{"formula": "α-lead orthovanadate", "sg": "C2", "xc": "r2SCAN", "linear strain along a (%) per 1% increase in volume": 0.22, "Δb/b (%) per 1% ΔV/V": 0.51, "percent change in lattice parameter c per 1% change in volume": 0.17}
{"formula": "Cu1 Sn3 Zr5", "sg": "P63/mcm", "xc": "r2SCAN", "linear strain along a (%) per 1% increase in volume": 0.31, "percent change in lattice parameter c per 1% change in volume": 0.38}
{"formula": "kesterite copper zinc tin sulfide", "xc": "r2SCAN", "linear strain along a (%) per 1% increase in volume": 0.34, "percent change in lattice parameter c per 1% change in volume": 0.32}
{"formula": "B1 Ba3 N3", "sg": "P4/mmm", "xc": "r2SCAN", "linear strain along a (%) per 1% increase in volume": 0.39, "percent change in lattice parameter c per 1% change in volume": 0.22}
{"formula": "Cu1 In1 O3 S1 Sr2", "sg": "P4/nmm", "xc": "r2SCAN", "linear strain along a (%) per 1% increase in volume": 0.25, "percent change in lattice parameter c per 1% change in volume": 0.51}
{"formula": "dichromium boride (Cr2B)", "sg": "I4/mcm", "xc": "r2SCAN", "linear strain along a (%) per 1% increase in volume": 0.33, "percent change in lattice parameter c per 1% change in volume": 0.34}
{"formula": "Ba2BiSb2", "sg": "Immm", "xc": "r2SCAN+rVV10", "linear strain along a (%) per 1% increase in volume": 0.30, "Δb/b (%) per 1% ΔV/V": 0.36, "percent change in lattice parameter c per 1% change in volume": 0.34}
{"formula": "Bi1 O19 Ta7", "sg": "P-6c2", "xc": "r2SCAN", "linear strain along a (%) per 1% increase in volume": 0.33, "percent change in lattice parameter c per 1% change in volume": 0.34}
{"formula": "As1 P3 Si2 Zn2", "sg": "C2", "xc": "r2SCAN", "linear strain along a (%) per 1% increase in volume": 0.33, "Δb/b (%) per 1% ΔV/V": 0.33, "percent change in lattice parameter c per 1% change in volume": 0.34}
{"formula": "Ba1 Si1 Zn1", "sg": "P63/mmc", "xc": "r2SCAN", "linear strain along a (%) per 1% increase in volume": 0.31, "percent change in lattice parameter c per 1% change in volume": 0.38}
{"formula": "γ-tin(II) fluoride", "sg": "P41212", "xc": "r2SCAN", "linear strain along a (%) per 1% increase in volume": 0.25, "percent change in lattice parameter c per 1% change in volume": 0.50}
{"formula": "Cd1 Sb2", "sg": "I4122", "xc": "r2SCAN+rVV10", "linear strain along a (%) per 1% increase in volume": 0.40, "percent change in lattice parameter c per 1% change in volume": 0.19}
{"formula": "magnesium cyanamide (MgCN2)", "sg": "R-3m", "xc": "r2SCAN", "linear strain along a (%) per 1% increase in volume": 0.45, "percent change in lattice parameter c per 1% change in volume": 0.11}
{"formula": "TiCu3", "sg": "Pmmn", "xc": "r2SCAN", "linear strain along a (%) per 1% increase in volume": 0.34, "Δb/b (%) per 1% ΔV/V": 0.35, "percent change in lattice parameter c per 1% change in volume": 0.31}
{"formula": "Ca1 Zn11", "sg": "I41/amd", "xc": "r2SCAN", "linear strain along a (%) per 1% increase in volume": 0.34, "percent change in lattice parameter c per 1% change in volume": 0.32}
{"formula": "Ru3 Ta1", "sg": "P-6m2", "xc": "r2SCAN", "linear strain along a (%) per 1% increase in volume": 0.35, "percent change in lattice parameter c per 1% change in volume": 0.31}